First-principles data

crystal, space group, system, method, remark, result
Zr4HfC4N, I4/mmm, -, MACE-MPA-0 (machine-learned potential), -, cell volume per atom 12.9 Å3/atom
Ag2CoSn3Se8, R-3m, "neutral Se-on-Ag antisite, 28-atom cell", HSE06, -, total magnetization of the cell 0.992 Bohr magnetons; maximum spin magnetic moment on a single atom 1.020 Bohr magnetons
SrRbSb, P4/nmm, "(100) slab, t_film = 11.2 Å", r2SCAN, -, surface energy σ 0.38 J/m²
Cs4HF2Br, Pmmm, -, HSE06, -, hole effective mass (harmonic mean over directions) 1.423 m₀
RhNaRb2Br6, -, "(10-10)-cut slab, thickness ≈ 13 Å, indices referred to the ordered cell, Cs substituted for the outermost Rb", sX-LDA, -, calculated Eg 3.02 eV
Y8GeAs4S3, R-3m, -, r2SCAN, -, lattice parameter along the a axis 8.111 angstrom; c lattice constant 19.84 angstrom
Pt2Hf2Se5Te3, Pm, -, HSE06+D3(BJ), "doubtful: the average over energy may be far from the value at the Fermi level itself, and can even change the other way", electronic DOS in a window of about ±0.4 eV centered on the Fermi energy 0.101 states/eV per atom
ZrYB4, P6/mmm, "(11-20) slab, t_film = 9.6 Å", LDA, doubtful: it includes the strain energy of another functional's geometry, surface energy σ 3.37 J/m²